DFT results

Formula & Symmetry & System & Functional & Remark & Result \\
\hline
polar orthorhombic HfO$_2$ & Pca2$_1$ & oxygen–silicon defect pair (O$_\text{i}$–Si$_\text{Hf}$), lowest-energy structure taken separately for each charge & DD-r²SCAN & the supercell may bias an open shell's anisotropy; not checked against measurements & lowest diagonal component of the elastic dipole tensor in its principal axes, for charge state +1 and a Fermi level at the valence band edge (positive if it swells the crystal) -1.2 eV; intermediate principal value of the elastic dipole tensor (positive = expansive) for charge state +1, Fermi level at the VBM 2.8 eV; most positive principal value of the elastic dipole tensor for charge state +1, Fermi level pinned at the VBM (positive for an expansive defect) 18.1 eV \\
wurtzite-type Zn$_{0.67}$Mg$_{0.33}$O(0001) capacitor with N-terminated NbN(111) electrodes at zero bias & - & film thickness 8 cation planes, less abundant cation ordered in zigzag chains, rock-salt-structured NbN strained in-plane to match the film, atomically sharp interfaces, single-domain state & RPBE on r²SCAN+rVV10 geometries & the same calculation in r2SCAN+rVV10 missed its lab check; an electrode reconstructed; a band edge is near the Fermi level in r2SCAN+rVV10, so carriers may spill into the film; includes any change in the interface's bonding & n-type SBH difference between polarization states (away from minus toward the electrode) -0.17 eV \\
Si(100)-(2×1) surface with one OH and one H per dimer and all OH groups aligned on one side of the row & - & reaction O-H* + HfCl4 → O-HfCl3* + HCl, 1.18 nm² surface unit cell & HSE06-D3(BJ)//r²SCAN+rVV10 & not checked against measurements & ΔE, separated reactants → adsorbed products -0.77 eV; reaction energy between isolated reactants and isolated products -0.62 eV; reaction energy for desorption of the gaseous product 0.15 eV \\
gaseous SiH(NEt2)2 & - & name: bis(diethylamido)hydridosilicon & ωB97M-V//ωB97X-D3(BJ) & - & Si 3p contribution to the orbital from which the electron is removed in vertical ionisation 47 %; N 2p contribution to the orbital from which the electron is removed in vertical ionisation 22 %; Si 3s contribution to the orbital from which the electron is removed in vertical ionisation 13 %; H 1s contribution to the orbital from which the electron is removed in vertical ionisation 9 %; r$_{rms}$ (ionized orbital, vertical ionization) 1.9 Å \\
bare Cu(100) & - & reaction SiMe3(NMe2) → C5H14NSi* + H* (by C-H scission; SiMe3(NMe2) = (dimethylamino)trimethylsilane), 1.01 nm² cell & optB88-vdW//r²SCAN+rVV10 & r2SCAN+rVV10 missed its lab check on barriers & energy barrier with respect to the adsorbed state 1.34 eV; apparent barrier (transition state vs. separated reactants) 0.44 eV \\
triclinic bismuth palladium oxide BiPd$_2$O$_4$ & P$\bar{1}$ & r2SCAN-relaxed structure, a < b < c & LAK & it has a gap, or nearly one, in some functional, so may be no metal & ρλ (constant λ, from direction-averaged σ) 92.7 ×10⁻¹⁶ Ω m² \\
wz-AlN with Sc on 41.7% of all cation sites, ordered into alternate cation layers along c & - & Al$_{28}$Sc$_{20}$N$_{48}$ cell at zero stress, most favorable ferroelectric switching path found without constraints in 48 formula units & HSE06 on r²SCAN+rVV10 geometries & not checked against measurements & polarisation switching barrier 66.4 meV per formula unit \\
cubic aluminum phosphide AlP & F$\bar{4}$3m & intrinsic SF on (111), periodic images 44 Å apart & HSE06 on r²SCAN geometries & a shift away from the gap comes only from the repetition & calculated band-gap shrinkage -0.012 eV; valence band edge shift with respect to the perfect crystal 0.028 eV; conduction band offset relative to the perfect crystal (positive upward) 0.040 eV \\
amorphous InGaZnO4 of low density (5.24 g/cm³) & - & O atom (bonded to 1 In, 1 Ga and 1 Zn at 1.87 to 2.07 Å), defect-free, quenched sample 1 & LAK on r²SCAN geometries & such values missed their lab check; a learned potential made the glass; the sign means little, as η is near 1 & electric quadrupole coupling constant C_Q of the O-17 nucleus -4.10 MHz \\
the reaction MoO2Cl2* → MoOCl2* + O* on Mo(110) precovered with 7.1 CH3 per nm² & - & 1.12 nm² cell & RPBE//rev-vdW-DF2 & the saddle has no imaginary mode on a rigid slab & energy barrier for the surface reaction from the adsorbed initial state 0.01 eV; apparent activation energy relative to the gas-phase reactant -0.11 eV; coverage-induced shift of the transition-state energy from its clean-surface value, both relative to the gas phase 2.70 eV \\
second transition state in the aqueous cleavage of the Si-N bond of Si(NH2)3-NHSiH3 (a cluster model of silicon nitride) by F⁻ with NH4⁺ & - & 3 further explicit waters, etchant at 1 mol/L, its parts already together, associative path; at this point: H transfer & ωB97M-V/SMD//B3LYP-D4 & - & Wiberg bond index of the Si–N bond to the leaving group 0.48; IAO atomic charge at the Si centre 1.75 e; leaving-nitrogen IAO charge -1.07 e \\
a-Si$_3$N$_4$ with 4.3 NH$_2$/nm² and 4.3 NH/nm² & - & C atom (bonded to 3 H and Al; one of 2 alike) of intact adsorbed AlMe2(OiPr), areal coverage of 0.86 per square nanometer & HSE06 ΔSCF on r²SCAN+rVV10 geometries & not checked against measurements; one small patch, and a learned potential made the glass; the surface is metastable, as it has a lower form & C 1s binding energy shift relative to C bonded to 3 H and Al in gas-phase AlMe2(OiPr) -2.21 eV \\